Computed values

At the PBEsol level, HfRuSi (space group F-43m) shows a density of states within about 0.2 eV of the Fermi level of 1.266 states/eV per atom, a mean Fermi velocity of 3.055 10⁵ m/s, a shear modulus (Hill average) of 36.44 GPa, a Young's modulus (Hill average) of 101.9 GPa, an elastic constant C11 of 222.8 GPa and an elastic constant C12 of 139.4 GPa. According to LDA, TaSiAs (space group P4/nmm) ((001) in-plane biaxial strain of +1%) has a density of states within about 0.2 eV of the Fermi level of 0.259 states/eV per atom, an energy relative to the unstrained cell of 3.446 meV/atom and a mean in-plane stress, positive in tension of 3.576 GPa. At the SevenNet-l3i5 (machine-learned potential) level, Ba2ZrPbO6 (space group P4/mmm) shows a lowest optical phonon at the zone centre (negative if imaginary) of 64.41 cm⁻¹. At the PBEsol level, RbAg4In6 (space group P-6m2) (at a pressure of 8 GPa) shows a volume of 21 Å³/atom.